According to r2SCAN+rVV10, polar orthorhombic (Pca21) ZrO2 with Sr on 6.25% of the cation sites and compensating vacancies on 3.12% of the O sites ((001) film at +2% biaxial strain, one quasi-random Zr30Sr2O62 cell) (remark: not checked against measurements) has a mean static permittivity (at fixed strain) of 28.3, a static permittivity normal to the film (at fixed strain) of 30.9, a mean optical permittivity of 4.91, a static permittivity along the long axis a (at fixed strain) of 24.0, a static permittivity along b (at fixed strain) of 29.9 and a static permittivity along the polar axis c (at fixed strain) of 30.9.

At the r2SCAN+rVV10 level, tetragonal (P42/nmc) HfO2 with Y on 18.8% of the cation sites and compensating vacancies on 4.69% of the O sites (stress-free, one quasi-random Hf26Y6O61 cell) (remark: this method missed its lab check; the tetragonal cell is distorted, and is tetragonal only on average; linear only in small fields; nearer to cubic than to tetragonal) shows a mean static permittivity (at fixed strain) of 29.0, a lowest principal static permittivity (at fixed strain) of 24.9, a middle principal static permittivity (at fixed strain) of 26.2 and a highest principal static permittivity (at fixed strain) of 35.8.

According to PBEsol, polar Pca2₁ ZrO2 containing Bi on 12.5% of cation sites together with compensating O-site vacancies on 3.12% of O sites (fully relaxed, single Zr28Bi4O62 SQS) has a mean static permittivity (at fixed strain) of 29.8, a static permittivity along the long axis a (at fixed strain) of 25.0, a static permittivity along b (at fixed strain) of 30.8 and a static permittivity along the polar axis c (at fixed strain) of 33.7.

According to r2SCAN+rVV10, Hf0.5Zr0.5O2 (polar orthorhombic, Pca2_1) co-doped with Al on 6.25% and Ge on 3.12% of cation sites, with charge-compensating vacancies on 1.56% of the O sublattice (fully relaxed, single Zr15Hf14Al2GeO63 SQS) has a mean static permittivity (at fixed strain) of 27.2, a static permittivity along the long axis a (at fixed strain) of 19.6, a static permittivity along b (at fixed strain) of 26.6 and a static permittivity along the polar axis c (at fixed strain) of 35.4.

At the r2SCAN+rVV10 level, polar orthorhombic (Pca21) Hf0.5Zr0.5O2 with Ge on 6.25% of the cation sites ((001) film, biaxial strain ε = +2%, one quasi-random cation arrangement in a Hf15Zr15Ge2O64 cell) (remark: not checked against measurements) shows a mean static permittivity (at fixed strain) of 27.5, a static permittivity normal to the film (at fixed strain) of 29.4, a mean optical permittivity of 4.82, a static permittivity along the long axis a (at fixed strain) of 20.2, a static permittivity along b (at fixed strain) of 32.8 and a static permittivity along the polar axis c (at fixed strain) of 29.4.

At the PBEsol level, Gd-Ta co-doped m-ZrO2 (P21/c), 3.12 cat% Gd and 3.12 cat% Ta (fully relaxed, single Zr30GdTaO64 SQS) shows a mean static permittivity (at fixed strain) of 20.9, a lowest principal static permittivity (at fixed strain) of 17.0, a middle principal static permittivity (at fixed strain) of 21.8 and a highest principal static permittivity (at fixed strain) of 23.9.

According to LDA, an anatase TiO2 supercell of 8 formula units with 2 Ti replaced by Pb and 2 O vacancies (most stable configuration found, cell and ions fully relaxed, P-1 symmetry, ideal anatase axes (a ≤ b), single-domain response at fixed strain, T = 0 K) (remark: the same calculation in r2SCAN+rVV10 missed its lab check; the anatase cell is probably only metastable) has a mean static permittivity of 18.2, a static permittivity along a of 17.6, a static permittivity along b of 15.8 and a static permittivity along c of 21.2.

According to r2SCAN, Hf0.5Zr0.5O2, tetragonal, S.G. P42/nmc, 6.25% of cation sites occupied by Ce (fully relaxed, single Hf15Zr15Ce2O64 SQS) (remark: the same calculation in r2SCAN+rVV10 missed its lab check; functionals disagree widely) has a mean static permittivity (at fixed strain) of 77.8, a lowest principal static permittivity (at fixed strain) of 19.0, a middle principal static permittivity (at fixed strain) of 101.2 and a highest principal static permittivity (at fixed strain) of 113.1.

According to PBEsol, monoclinic Hf0.5Zr0.5O2, space group P21/c, doped with lutetium (6.25% of cation sites) and containing 1.56% compensating oxygen vacancies (lattice-matched to the polar phase's (111) plane under +2% biaxial strain, own minimum-energy orientation, cation disorder from a single Hf15Zr15Lu2O63 SQS) (remark: not checked against measurements) has a mean static permittivity (at fixed strain) of 20.2, a static permittivity normal to the film (at fixed strain, with its long axis at about 55° to the film's normal, its twofold axis at about 55° to the film's normal and the normal within its obtuse angle) of 20.6, a mean optical permittivity of 5.21, a lowest principal static permittivity (at fixed strain) of 17.0, a middle principal static permittivity (at fixed strain) of 21.4 and a highest principal static permittivity (at fixed strain) of 22.3.

At the HSE06 level, P42/nmc tetragonal Hf0.5Zr0.5O2 containing 12.5% gallium and 12.5% niobium on the metal sites (fully relaxed, single Hf12Zr12Ga4Nb4O64 SQS) (remark: the same calculation in r2SCAN+rVV10 missed its lab check; the tetragonal cell is distorted, and is tetragonal only on average) shows a mean static permittivity (at fixed strain) of 39.9, a lowest principal static permittivity (at fixed strain) of 18.3, a middle principal static permittivity (at fixed strain) of 46.9 and a highest principal static permittivity (at fixed strain) of 54.7.

According to r2SCAN+rVV10 with PBEsol's Born charges and ε∞, the RP-type layered perovskite Sr2TiO4 ((001) film at -3% biaxial strain, space group Cmce, the ideal Ruddlesden-Popper cell's axes a ≤ b, single domain at 0 K and fixed strain) (remark: this method missed its lab check) has a mean static permittivity of 33.7, a static permittivity normal to the film of 23.4, a static permittivity along a of 38.9, a static permittivity along b of 38.9 and a static permittivity along c of 23.4.

At the PBEsol level, anatase-type TiO2 containing 1 oxygen vacancy and 2 Ti-site Gd for every 16 formula units (lowest-energy configuration found, relaxed to zero stress, space group P1, parent anatase axes with a ≤ b, single domain at 0 K and constant strain) (remark: the same calculation in r2SCAN+rVV10 missed its lab check; the anatase cell is probably only metastable; the cell is polar, so this may be a frozen ferroelectric's response) shows a mean static permittivity of 37.0, a static permittivity along a of 38.3, a static permittivity along b of 50.1 and a static permittivity along c of 22.6.

According to r2SCAN+rVV10, tetragonal P42/nmc Hf0.5Zr0.5O2 with Ca substituting 3.12% of the cation sites and charge-compensating vacancies on 1.56% of the O sites (lattice-matched to the polar phase's (111) plane under -1% biaxial strain, own minimum-energy orientation, cation disorder from a single Zr16Hf15CaO63 SQS) (remark: this method missed its lab check; the tetragonal cell is distorted, and is tetragonal only on average) has a mean static permittivity (at fixed strain) of 30.8, a static permittivity normal to the film (at fixed strain, with its fourfold axis at about 55° to the film's normal) of 29.4, a lowest principal static permittivity (at fixed strain) of 21.5, a middle principal static permittivity (at fixed strain) of 32.1 and a highest principal static permittivity (at fixed strain) of 38.8.

According to LDA, polar Pca2₁ Hf0.5Zr0.5O2 containing Sc on 6.25% of cation sites together with compensating O-site vacancies on 1.56% of O sites ((111) film, biaxial strain ε = -1%, one quasi-random cation arrangement in a Hf15Zr15Sc2O63 cell) (remark: not checked against measurements) has a mean static permittivity (at fixed strain) of 22.0, a static permittivity normal to the film (at fixed strain) of 22.3, a mean optical permittivity of 5.29, a static permittivity along the long axis a (at fixed strain) of 19.4, a static permittivity along b (at fixed strain) of 23.4 and a static permittivity along the polar axis c (at fixed strain) of 23.4.

According to HSE06, P42/nmc-phase Hf0.5Zr0.5O2 whose cation sites are 3.12% Ta and whose anion sites are 1.56% N (fully relaxed, single Zr16Hf15TaO63N SQS) (remark: the same calculation in r2SCAN+rVV10 missed its lab check; functionals disagree widely) has a mean static permittivity (at fixed strain) of 68.1, a lowest principal static permittivity (at fixed strain) of 18.6, a middle principal static permittivity (at fixed strain) of 84.7 and a highest principal static permittivity (at fixed strain) of 100.9.

At the LDA level, a (110)-oriented TiO2/HfO2 superlattice in the rutile structure (alternating 2 and 2 cation planes, relaxed to zero stress, space group P-1, ideal rutile axes with a ≤ b, single-domain response at constant strain and 0 K) (remark: the same calculation in r2SCAN+rVV10 missed its lab check; undoped rutile TiO2 comes out much too soft) shows a mean static permittivity of 50.3, a static permittivity normal to the layers of 43.5, a static permittivity along a of 34.6, a static permittivity along b of 36.2 and a static permittivity along c of 80.1.

According to PBEsol, charge-compensated V-doped polar orthorhombic HfO2 (Pca2_1) with V on 12.5% and vacancies on 3.12% of the cation sites (fully relaxed, single Hf27V4O64 SQS) has a mean static permittivity (at fixed strain) of 27.0, a static permittivity along the long axis a (at fixed strain) of 23.0, a static permittivity along b (at fixed strain) of 28.3 and a static permittivity along the polar axis c (at fixed strain) of 29.8.

At the r2SCAN level, polar Pca2₁ ZrO2 containing Zn on 6.25% of cation sites together with compensating O-site vacancies on 3.12% of O sites (fully relaxed, single Zr30Zn2O62 SQS) shows a mean static permittivity (at fixed strain) of 27.2, a static permittivity along the long axis a (at fixed strain) of 21.4, a static permittivity along b (at fixed strain) of 27.4 and a static permittivity along the polar axis c (at fixed strain) of 32.9.

At the r2SCAN level, Ba-Mo co-doped m-ZrO2 (P21/c), 6.25 cat% Ba and 6.25 cat% Mo (fully relaxed, single Zr28Ba2Mo2O64 SQS) (remark: the monoclinic phase is strongly distorted) shows a mean static permittivity (at fixed strain) of 24.9, a lowest principal static permittivity (at fixed strain) of 19.5, a middle principal static permittivity (at fixed strain) of 26.6 and a highest principal static permittivity (at fixed strain) of 28.6.

According to r2SCAN+rVV10 with PBEsol's Born charges and ε∞, Nd/F co-substituted anatase TiO2 with 1 Nd on the Ti sublattice and 1 F on the O sublattice per 8 f.u. (T = 0 K, single domain, strain fixed at the zero-stress geometry, most favorable configuration found, SG Cm, ideal anatase cell axes, a ≤ b) (remark: this method missed its lab check; a very soft mode makes the permittivity uncertain along one axis; functionals disagree over twofold along one direction; the cell is polar, so this may be a frozen ferroelectric's response; its symmetry isn't settled) has a mean static permittivity of 84.4, a static permittivity along a of 34.9, a static permittivity along b of 193 and a static permittivity along c of 25.3.

According to HSE06, tetragonal P42/nmc Hf0.5Zr0.5O2 with Yb substituting 12.5% of the cation sites and charge-compensating vacancies on 3.12% of the O sites (fully relaxed, single Hf14Zr14Yb4O62 SQS) (remark: the same calculation in r2SCAN+rVV10 missed its lab check; the tetragonal cell is distorted, and is tetragonal only on average) has a mean static permittivity (at fixed strain) of 31.8, a lowest principal static permittivity (at fixed strain) of 23.9, a middle principal static permittivity (at fixed strain) of 35.1 and a highest principal static permittivity (at fixed strain) of 36.4.

At the r2SCAN level, polar Pca2₁ Hf0.5Zr0.5O2 containing Sr on 6.25% of cation sites together with compensating O-site vacancies on 3.12% of O sites (fully relaxed, single Hf15Zr15Sr2O62 SQS) shows a mean static permittivity (at fixed strain) of 24.1, a static permittivity along the long axis a (at fixed strain) of 21.7, a static permittivity along b (at fixed strain) of 24.3 and a static permittivity along the polar axis c (at fixed strain) of 26.2.

At the LDA level, monoclinic (P21/c) ZrO2 with Y on 12.5% of the cation sites and compensating vacancies on 3.12% of the O sites, with the dopants filling adjacent cation planes in turn, normal to the polar phase's b axis (stress-free, Zr28Y4O62 cell) shows a mean static permittivity (at fixed strain) of 18.9, a mean optical permittivity of 5.11, a lowest principal static permittivity (at fixed strain) of 16.2, a middle principal static permittivity (at fixed strain) of 19.8 and a highest principal static permittivity (at fixed strain) of 20.6.

According to PBEsol, a (100)-oriented TiO2/GeO2 superlattice in the rutile structure (2 and 1 cation planes in turn, stress-free, space group Pnnm, the ideal rutile cell's axes, single domain at 0 K and fixed strain) (remark: the same calculation in r2SCAN+rVV10 missed its lab check; undoped rutile TiO2 comes out much too soft) has a mean static permittivity of 92.4, a static permittivity normal to the layers of 40.0, a static permittivity along a of 40.0, a static permittivity along b of 41.0 and a static permittivity along c of 196.

At the PBEsol level, a (100) superlattice of anatase TiO2 and ZrO2 (1 and 1 cation planes in turn, stress-free, space group P21/m, the ideal anatase cell's axes, single domain at 0 K and fixed strain) (remark: the same calculation in r2SCAN+rVV10 missed its lab check) shows a mean static permittivity of 28.5, a static permittivity normal to the layers of 22.2, a static permittivity along a of 22.5, a static permittivity along b of 43.7 and a static permittivity along c of 19.4.

At the PBEsol level, a (001)-oriented TiO2/GeO2 superlattice in the rutile structure (alternating 2 and 2 cation planes, relaxed to zero stress, space group P-421m, ideal rutile axes with a ≤ b, single-domain response at constant strain and 0 K) (remark: the same calculation in r2SCAN+rVV10 missed its lab check; undoped rutile TiO2 comes out much too soft) shows a mean static permittivity of 255, a static permittivity normal to the layers of 31.1, a static permittivity along a of 367, a static permittivity along b of 367 and a static permittivity along c of 31.1.

According to r2SCAN+rVV10 with PBEsol's Born charges and ε∞, anatase TiO2 co-doped with 1 La and 1 V on Ti sites per 8 formula units (T = 0 K, single domain, strain fixed at the zero-stress geometry, most favorable configuration found, SG Cm, ideal anatase cell axes, a ≤ b) (remark: this method missed its lab check; a very soft mode makes the permittivity uncertain along one axis; functionals disagree over twofold along one direction; functionals give different space groups; the cell is polar, so this may be a frozen ferroelectric's response) has a mean static permittivity of 57.3, a static permittivity along a of 32.4, a static permittivity along b of 117 and a static permittivity along c of 22.8.

According to PBEsol, TiO2 in the rutile structure ((101) film at +2% biaxial strain, space group P1, the ideal rutile cell's axes, single domain at 0 K and fixed strain) (remark: the same calculation in r2SCAN+rVV10 missed its lab check; undoped rutile TiO2 comes out much too soft) has a mean static permittivity of 264, a static permittivity normal to the film of 290, a static permittivity along a of 162, a static permittivity along b of 157 and a static permittivity along c of 472.

According to PBEsol, monoclinic HfO2, space group P21/c, doped with yttrium (12.5% of cation sites) and containing 3.12% compensating oxygen vacancies (lattice-matched to the polar phase's (001) plane under 0% biaxial strain, own minimum-energy orientation, cation disorder from a single Hf28Y4O62 SQS) (remark: not checked against measurements) has a mean static permittivity (at fixed strain) of 17.9, a static permittivity normal to the film (at fixed strain, with its long axis along the film's normal and its twofold axis in the film's plane) of 15.7, a mean optical permittivity of 4.83, a lowest principal static permittivity (at fixed strain) of 15.5, a middle principal static permittivity (at fixed strain) of 18.8 and a highest principal static permittivity (at fixed strain) of 19.5.

According to r2SCAN+rVV10, P21/c-HfO2 (epitaxial constraint: polar phase (101), biaxial strain -3%, orientation chosen by lowest energy for this phase) (remark: not checked against measurements; the monoclinic phase is strongly distorted) has a mean static permittivity (at fixed strain) of 23.7, a static permittivity normal to the film (at fixed strain, with its long axis at about 45° to the film's normal, its twofold axis in the film's plane and the normal within its acute angle) of 19.2, a mean optical permittivity of 4.57, a lowest principal static permittivity (at fixed strain) of 15.5, a middle principal static permittivity (at fixed strain) of 20.3 and a highest principal static permittivity (at fixed strain) of 35.4.

According to r2SCAN, tetragonal P42/nmc Hf0.5Zr0.5O2 with Sr substituting 3.12% of the cation sites and charge-compensating vacancies on 1.56% of the O sites (lattice-matched to the polar phase's (111) plane under +1% biaxial strain, own minimum-energy orientation, cation disorder from a single Zr16Hf15SrO63 SQS) (remark: the same calculation in r2SCAN+rVV10 missed its lab check; the tetragonal cell is distorted, and is tetragonal only on average) has a mean static permittivity (at fixed strain) of 42.9, a static permittivity normal to the film (at fixed strain, with its fourfold axis at about 55° to the film's normal) of 41.6, a lowest principal static permittivity (at fixed strain) of 20.9, a middle principal static permittivity (at fixed strain) of 52.8 and a highest principal static permittivity (at fixed strain) of 55.2.

At the HSE06 level, 12.5 cat.% Al + 6.25 cat.% Si co-doped tetragonal HfO2 (P42/nmc) with compensating O vacancies on 3.12% of O sites (fully relaxed, single Hf26Al4Si2O62 SQS) (remark: the same calculation in r2SCAN+rVV10 missed its lab check; the tetragonal cell is distorted, and is tetragonal only on average) shows a mean static permittivity (at fixed strain) of 24.8, a lowest principal static permittivity (at fixed strain) of 17.8, a middle principal static permittivity (at fixed strain) of 24.0 and a highest principal static permittivity (at fixed strain) of 32.7.